Calculated properties

At the r2SCAN level, LiSbO<sub>3</sub> (R3c, rhombohedral) shows a magnetic moment of 0.00 μB per atom.
At the HSE06 level, Mg<sub>3</sub>In<sub>2</sub>GaAs<sub>3</sub>Se<sub>3</sub> (P3m1, trigonal) shows a magnetic moment of 0.00 μB per atom.
At the r2SCAN level, Cs<sub>2</sub>TiMo<sub>3</sub>O<sub>12</sub> (P1, triclinic) shows a magnetic moment of 0.00 μB per atom.
At the r2SCAN+rVV10 level, InPbBi (P63mc) shows a magnetic moment of 0.00 μB per atom.
At the r2SCAN level, ordered Na<sub>0.5</sub>Li<sub>0.5</sub>Si (C2/c, monoclinic) shows a magnetic moment of 0.00 μB per atom.
According to HSE06+D3, ThOsSe<sub>2</sub>S (Pnma, orthorhombic) has a magnetic moment of 0.00 μB per atom.
At the PBEsol level, Au4Al3 (Im-3m) shows a magnetic moment of 0.00 μB per atom.
According to PBEsol, LiLa2O3 (Immm) has a magnetic moment of 0.00 μB per atom.